DFT results

Formula, Space group, Functional, Remark, Bulk modulus B [GPa], experiment
hexagonal YRu, "P63/mmc, #194", HSE06 hybrid DFT, -, 107, -
tetragonal HfAu8, "I4/mmm, #139", MACE-MPA-0 (machine-learned potential), -, 132, -
trigonal MgCePd2P2, "P-3m1, #164", PET-OMat-S (machine-learned potential), -, 94, -
cubic LiAg3HfTe4, "P-43m, #215", DFT (PBEsol), -, 33, -
wurtzite CdS, -, DFT-LDA, -, 76, "bulk modulus = 62 GPa (wurtzite, 298 K)"
CoPdSi4, R-3m, PET-OMat-S (machine-learned potential), -, 140, -
Co5Ni2, C2/m, EAM (force field), -, 178, -
tetragonal Mg4AgAl3, "P4/mmm, #123", HSE06 hybrid DFT, -, 58, -
tetragonal Ti2Ag3, "P4/nmm, #129", PET-OMat-S (machine-learned potential), -, 110, -
cubic MoGa6, "Fm-3m, #225", PET-OMat-S (machine-learned potential), doubtful: the cell is unstable against strain in DFT, 86, -
LuCuSSe, C2/m, PET-OMAD-S (machine-learned potential), -, 59, -
tetragonal NbPt2Al5, "I4/mmm, #139", HSE06 hybrid DFT, -, 143, -